non-crystalline HfO$_{2}$ layer over a non-crystalline InGa$_{3}$Zn$_{2}$O$_{8}$ underlayer, O atom (bonded to 1 H at 0.96 Å, 1 Ga at 1.85 Å and 1 In at 2.34 Å; bonded to the added H; 3.4 Å into the amorphous InGa3Zn2O8 from the interface) at C on O's site with added H (charge +7; 2.9 Å into the amorphous InGa3Zn2O8 from the interface) in a stack by PBEsol ΔSCF on HSE06 geometries (remark: atoms' shifts narrowly missed their lab check; one small model of the interface; includes a wider rearrangement of the stack; an unsure alignment; atoms move off their sites) -> core-level O 1s binding-energy shift (relative to the same atom without the defect) 2.46 eV, initial-state part of the O 1s shift (relative to the same atom without the defect) 1.52 eV, final-state (screening) part of the O 1s shift (relative to the same atom without the defect) 0.94 eV